DFT (r2SCAN) run on interstitial H in amorphous In-Ga-Zn-O with an In:Ga:Zn atomic ratio of 1:1:2, site-averaged, E_F at the CBM, relative to ½H2 (remark: a learned potential made the glass; not checked against measurements; some of its traps are shallow in r2SCAN, and may ionise in a larger cell) finished: formation energy (charge -1) = 0.76 eV
r2SCAN+rVV10 run on a-HfO2 with an OH site density of 6.7 sites/nm², reaction O-H* + SiPh(OMe)3 → O-SiPh(OMe)2* + MeOH (SiPh(OMe)3 = trimethoxy(phenyl)silane), A = 1.19 nm² per cell (remark: one patch of a glass that a learned potential made) finished: length of the new Si-O bond in the product = 1.62 Å
r2SCAN+rVV10 run on H-containing amorphous SiBCN (8 at.% H, simulated as Si28B24N54C8H10), reaction B-N + H2 → B-H + H-N of one molecule with one B-N bond, at one 1.44 Å bond picked for a low product, with the attacked B bonded to 2 N and 1 C, and the leaving N to 1 H and 2 B at angles of 104° and 114° to the bond (remark: this method missed its lab check on reaction energies; the glass is a bond-switching model; this glass's gap and easiest reactions may be those of defects) finished: reaction energy (from the free gas and the empty glass, negative if favourable) = -1.55 eV
transition-state theory on r2SCAN+rVV10 (no better than guessing on published processes) run on clean Ru(0001) vs. amorphous SiO2 with 4.1 OH/nm², initial uptake of bis(cyclopentadienyl)ruthenium after the inhibitor trimethoxy(propyl)silane (100 Pa; a full layer wherever it stays), precursor partial pressure 10 Pa (remark: this method missed its lab check on sticking probabilities; first steps on ideal surfaces, not a film's selectivity; one patch of a glass that a learned potential made; the slab has a lower form; this approach missed its lab check on selectivity; uptake on Ru(0001) may be too high) finished: log10 of the uptake rate on Ru(0001) over that on SiO2 (150 °C) = 12.4, log10 of the uptake rate on Ru(0001) over that on SiO2 (250 °C) = 9.1, log10 of the uptake rate on Ru(0001) over that on SiO2 (350 °C) = 6.9
DFT (r2SCAN) run on Ge-doped m-Hf0.5Zr0.5O2 (space group P21/c), 6.25 cat.% Ge, with uncompensated O vacancies at 3.12% of O sites, fully relaxed Hf15Zr15Ge2O62 supercell, one special quasi-random structure (remark: not checked against measurements) finished: mean static permittivity (at fixed strain) = 19.3, mean optical permittivity = 4.80, lowest principal static permittivity (at fixed strain) = 16.7, middle principal static permittivity (at fixed strain) = 19.9, highest principal static permittivity (at fixed strain) = 21.3
PBE0-D3(BJ) run on the gas-phase reaction LaCl2(OiPr) → LaCl2 + OiPr finished: La-O distance to the leaving ligand in the reactant = 2.072 Å, total Wiberg-Mayer bond order to the leaving ligand = 1.18, relaxed force constant of the bond that breaks = 281 N/m, Bader charge on the leaving ligand in the reactant = -0.64 e, electronic dissociation energy to unrelaxed fragments = 497 kJ/mol
DFT (r2SCAN) run on Zr [P63/mmc], Ru migration by the interstitial mechanism finished: magnetic moment of Ru (at the transition state) = 0.0 μB, relaxation volume (at the transition state) = 15.5 Å³, shortest Ru-Zr distance (at the transition state) = 2.46 Å
HSE06-D3//r2SCAN+rVV10 run on AlEt3 adsorbed on Si(100)-(2×1), with one Cl on each dimer atom, molecular adsorption, coverage 0.85 nm⁻² (remark: not checked against measurements; counts from the monomer, though the vapour can be largely dimers; at best metastable, as a reacted form is lower in r2SCAN+rVV10) finished: adsorption energy (negative if bound) = -0.60 eV